{"compound": "AgBr₆U", "space_group": "C2", "method": "r2SCAN+rVV10", "shear modulus [GPa]": 8, "Young's modulus [GPa]": 21}
{"compound": "wurtzite aluminium nitride", "system": "face: (1 1 0)", "method": "a search for surface states (r2SCAN)", "calculated gap at the face [eV]": 3.77}
{"compound": "Pa2CCl2", "space_group": "R-3m", "method": "r2SCAN+D4", "volume [Å³ per atom]": 22}
{"compound": "cubic perovskite strontium metasilicate", "method": "HSE06", "calculated least direct gap [eV]": 5.52}
{"compound": "Ni₆TiW", "space_group": "Pmm2", "method": "r2SCAN", "net moment [μB per atom]": 0.0}
{"compound": "NV₈", "space_group": "C2/m", "system": "(001) face", "method": "r2SCAN", "work function [eV]": 4.5}
{"compound": "MgPTe3", "space_group": "C2/m", "method": "r2SCAN+rVV10", "density [g/cm³]": 4.77, "energy above competing phases [meV/atom]": 52, "cohesive energy [eV/atom]": 2.95}
{"compound": "defect chalcopyrite cadmium gallium telluride", "space_group": "I-4", "method": "r2SCAN", "energy of formation [eV per atom]": -0.5}